{"compound": "C17H13NO3", "space_group": "P-1, no. 2", "method": "r2SCAN+rVV10", "electrons per atom (filled shells, C 2p)": 2.7, "band centre from the valence band top (filled shells, C 2p) [eV]": -5.03, "electrons per atom (filled shells, H 1s)": 0.7, "band centre from the valence band top (filled shells, H 1s) [eV]": -5.64, "electrons per atom (filled shells, O 2p)": 4.5, "band centre from the valence band top (filled shells, O 2p) [eV]": -3.88}
{"compound": "In8 Mg1 Sn2", "space_group": "P4/mmm, no. 123", "method": "r2SCAN", "states at the Fermi level per eV per atom of its element (In 5s)": 0.13, "states at the Fermi level per eV per atom of its element (In 5p)": 0.33, "states at the Fermi level per eV per atom of its element (Sn 5s)": 0.093, "states at the Fermi level per eV per atom of its element (Sn 5p)": 0.37}
{"compound": "Ca4 Pd3 Zn1", "space_group": "I4/mcm, no. 140", "method": "r2SCAN", "permittivity at 633 nm (ε1)": -8.4, "permittivity at 633 nm (ε2)": 11}
{"compound": "Na2TlYBr6", "space_group": "R3", "method": "r2SCAN+rVV10", "electrons per atom (filled shells, Tl 6s)": 2.0, "band centre from the valence band top (filled shells, Tl 6s) [eV]": -3.23, "electrons per atom (filled shells, Tl 6p)": 0.8, "electrons per atom (filled shells, Y 4d)": 1.6, "electrons per atom (filled shells, Br 4p)": 5.5, "band centre from the valence band top (filled shells, Br 4p) [eV]": -1.60}
{"compound": "Ce1 Cl6 Li1 Na1", "space_group": "P-31c, no. 163", "method": "HSE06", "theoretical least direct gap [eV]": 3.18, "theoretical band gap with spin-orbit coupling [eV]": 3.09}
{"compound": "Ba2NBr", "space_group": "R-3m", "method": "r2SCAN+rVV10", "mean Bader basin volume (Ba) [Å³]": 27.6, "mean Bader basin volume (N) [Å³]": 21.7, "mean Bader basin volume (Br) [Å³]": 38.1}
{"compound": "Cu4Au5In", "space_group": "P4/mmm", "method": "r2SCAN", "electrons per atom (filled shells, In 5p)": 2.4, "band centre from the Fermi level (filled shells, In 5p) [eV]": -4.40}
{"compound": "Y2H2BrCl3", "space_group": "P3m1", "method": "r2SCAN+rVV10", "mean Bader basin volume (Y) [Å³]": 13.4, "mean Bader basin volume (H) [Å³]": 7.3, "mean Bader basin volume (Br) [Å³]": 32.6, "mean Bader basin volume (Cl) [Å³]": 28.9}